Computed values

Compound  Case  Theory  Remark  Result
bare Mo(110) surface  reaction MoO2Cl2 → MoO2Cl* + Cl* at a full inhibitor layer of (diethylamino)trimethylsilane (bound by SiMe3(NEt2) → C4H10N* + SiC3H9*; 1.3 per nm²), at a gas pressure of 10 Pa, in a 1.54 nm² simulation cell  transition-state theory on r2SCAN+rVV10  not checked against measurements; a lower path may exist; from a constrained structure, not a true saddle; the inhibitors move aside, over an unknown barrier; the top may be a constrained point on the way into the layer; with estimated vibrations  Arrhenius E$_a$ of the reaction from the adsorbed state at 400 °C 0.87 eV; log10 of the frequency factor for reaction of the adsorbed molecule in s⁻¹ at 400 °C 13.9; common logarithm of the forward reaction rate coefficient (per second, from the adsorbed state) at 400 °C 7.4; log k$_b$ (base 10, backward reaction, s⁻¹) at 400 °C -15.0; log10 of the reactive sticking probability at 400 °C -1.0
amorphous In-Ga-Zn-O (In:Ga:Zn = 2:1:1)  O atom (bonded to 2 In and 1 Ga at 1.83 to 2.17 Å), quenched, defect-free, sample ID 7  HSE06 on r2SCAN geometries  such values missed their lab check; a learned potential made the glass  electric quadrupole coupling constant C_Q of the O-17 nucleus 6.17 MHz